DFT results

| Formula | System | Method | Remark | Result |
|---|---|---|---|---|
| bare a-InGaZnO₄ | surface Ga atom (bonded to 3 O, and to W of the adsorbate; 1.8 Å below the adsorbate-free surface's top heavy atom) beside intact adsorbed W(CO)6, areal coverage of 0.86 per square nanometer | HSE06 ΔSCF on r²SCAN+rVV10 geometries | its lab check passed, but had no case like this; one small patch, and a learned potential made the glass; its calibration, in a metal, may not carry over; a bond of the surface opens | E_B(Ga 2p3/2) (adsorbate-free surface E_vac = 0, calibrated to one experimental line) 1123.12 eV |
| GaN(101̄0) fully covered with Ga-NH₂ and N-H groups (one NH₂ per top Ga, one H per top N) | - | r²SCAN ΔSCF on r²SCAN+rVV10 geometries | its lab check passed, but had no case like this; its calibration, in a metal, may not carry over | gallium 2p3/2 ionisation energy (interior line, approx. 6 Å below the surface, relative to vacuum, calibrated against a single measured line) 1121.02 eV |
| OH-terminated amorphous SiO₂ (4.1 OH nm⁻²) | Ga atom (in CH3Ga; bonded to C, and to 2 O of the surface) of the adsorbed product of the step O-H* + O-GaMe2* → (O)2GaMe* + CH4 (earlier: GaMe3 binds at O-H and loses Me as CH4), areal coverage of 0.69 per square nanometer | r²SCAN ΔSCF on r²SCAN+rVV10 geometries | its lab check passed, but had no case like this; one small patch, and a learned potential made the glass; the surface is metastable, as it has a lower form; its calibration, in a metal, may not carry over; the product may have lower forms | E_B(Ga 2p3/2) (adsorbate-free surface E_vac = 0, calibrated to one experimental line) 1124.26 eV |
| clean β-Ga₂O₃(010) surface | - | HSE06 ΔSCF on r²SCAN+rVV10 geometries | its lab check passed, but had no case like this; the surface is metastable, as it has a lower form; its calibration, in a metal, may not carry over | gallium 2p3/2 ionisation energy (interior line, approx. 4 Å below the surface, relative to vacuum, calibrated against a single measured line) 1123.21 eV |
| gaseous methylgallium (GaMe) | Ga atom (bonded to C), isolated molecule | RPBE ΔSCF on r²SCAN+rVV10 geometries | its lab check passed, but lacked some of these elements; its calibration, in a metal, may not carry over | Ga 2p3/2 XPS binding energy on the vacuum scale with single-line experimental calibration 1124.19 eV |
| surface-hydroxylated m-HfO₂(1̄11) (2.3 OH_t and 2.3 OH_br per nm²) | Ga atom (bonded to 3 C, and to O of the surface) of intact adsorbed GaMe3, areal coverage of 0.76 per square nanometer | r²SCAN ΔSCF on r²SCAN+rVV10 geometries | its lab check passed, but had no case like this; its calibration, in a metal, may not carry over | E_B(Ga 2p3/2) (adsorbate-free surface E_vac = 0, calibrated to one experimental line) 1121.27 eV |
| clean Ru(0001) | Ga atom (bonded to 3 Cl, and to 3 Ru of the surface) of intact adsorbed GaCl3, areal coverage of 0.99 per square nanometer | RPBE ΔSCF on r²SCAN+rVV10 geometries | its lab check passed, but had no case like this; its calibration, in a metal, may not carry over; at best metastable, as a reacted form is lower | Fermi-referenced Ga 2p3/2 XPS binding energy calibrated to a single measured peak 1117.28 eV |
| GaAs(110) (clean surface) | surface Ga atom (bonded to 3 As, and to S of the adsorbate; 0.4 Å below the adsorbate-free surface's top heavy atom) beside intact adsorbed EtSH, areal coverage of 0.74 per square nanometer | r²SCAN ΔSCF on r²SCAN+rVV10 geometries | its lab check passed, but had no case like this; its calibration, in a metal, may not carry over | E_B(Ga 2p3/2) (adsorbate-free surface E_vac = 0, calibrated to one experimental line) 1121.90 eV |
| bare (0001) surface of α-Al₂O₃ | Ga atom (in C4H10Ga; bonded to 2 C, and to 2 O of the surface) of reacted GaEt3 (split into C4H10Ga (on Al and O) and C2H5 (on Al)), areal coverage of 0.73 per square nanometer | PBEsol ΔSCF on r²SCAN+rVV10 geometries | its lab check passed, but had no case like this; its calibration, in a metal, may not carry over; other products may be lower | E_B(Ga 2p3/2) (adsorbate-free surface E_vac = 0, calibrated to one experimental line) 1122.86 eV |
| clean β-Si₃N₄(0001) surface | Ga atom (bonded to 3 N of the surface) of reacted GaMe3 (split into Ga (on N) and 3 × CH3 (on Si)), areal coverage of 0.67 per square nanometer | r²SCAN ΔSCF on r²SCAN+rVV10 geometries | its lab check passed, but had no case like this; the surface is metastable, as it has a lower form; its calibration, in a metal, may not carry over; other products may be lower | E_B(Ga 2p3/2) (adsorbate-free surface E_vac = 0, calibrated to one experimental line) 1123.94 eV |
| NiAl(110) (clean surface) | Ga atom (in Cl2Ga; bonded to 2 Cl, and to 2 Ni of the surface) of reacted GaCl3 (split into Cl2Ga (on Al and Ni) and Cl (on Al and Ni)), areal coverage of 1.08 per square nanometer | r²SCAN ΔSCF on r²SCAN+rVV10 geometries | its lab check passed, but had no case like this; its calibration, in a metal, may not carry over; other products may be lower | Fermi-referenced Ga 2p3/2 XPS binding energy calibrated to a single measured peak 1117.20 eV |
| (110) surface of molybdenum with a 2×1 superstructure of oxygen in threefold hollows at half-monolayer coverage | Ga atom (in C4H10Ga; bonded to 2 C, and to 2 O of the surface) of reacted GaEt3 (split into C4H10Ga (on O) and C2H5 (on Mo)), areal coverage of 0.89 per square nanometer | PBEsol ΔSCF on r²SCAN+rVV10 geometries | its lab check passed, but had no case like this; its calibration, in a metal, may not carry over; other products may be lower | Fermi-referenced Ga 2p3/2 XPS binding energy calibrated to a single measured peak 1117.16 eV |
| clean Ir(111) | Ga atom (in CH3Ga; bonded to C, and to 3 Ir of the surface) of reacted GaMe3 (split into CH3Ga (on Ir) and 2 × CH3 (on Ir)), areal coverage of 0.98 per square nanometer | PBEsol ΔSCF on r²SCAN+rVV10 geometries | its lab check passed, but had no case like this; its calibration, in a metal, may not carry over; other products may be lower | Fermi-referenced Ga 2p3/2 XPS binding energy calibrated to a single measured peak 1116.11 eV |
| bare GaP(110) | surface Ga atom (bonded to 3 P; 0.6 Å below the surface's top heavy atom; one of 6 alike) | r²SCAN ΔSCF on r²SCAN+rVV10 geometries | its calibration, in a metal, may not carry over | Ga 2p3/2 XPS binding energy on the vacuum scale with single-line experimental calibration 1122.35 eV |
| bare Si(100), with buckled dimers (p(2×2)) | Ga atom (bonded to Si of the surface) of reacted GaCl3 (split into Ga (on Si) and 3 × Cl (on Si)), coverage 0.85 per nm² | PBEsol ΔSCF on r²SCAN+rVV10 geometries | its lab check passed, but had no case like this; its calibration, in a metal, may not carry over; other products may be lower | E_B(Ga 2p3/2) (adsorbate-free surface E_vac = 0, calibrated to one experimental line) 1122.73 eV |
| gaseous tris(diethylamido)gallium (Ga(NEt2)3) | Ga atom (bonded to 3 N), isolated molecule | HSE06 ΔSCF on r²SCAN+rVV10 geometries | its lab check passed, but lacked some of these elements; its calibration, in a metal, may not carry over | Ga 2p3/2 XPS binding energy on the vacuum scale with single-line experimental calibration 1122.51 eV |
| gaseous gallium triiodide (GaI3) | Ga atom (bonded to 3 I), isolated-molecule calculation | r²SCAN ΔSCF on r²SCAN+rVV10 geometries | its lab check passed, but lacked some of these elements; its calibration, in a metal, may not carry over | Ga 2p3/2 XPS binding energy on the vacuum scale with single-line experimental calibration 1125.16 eV |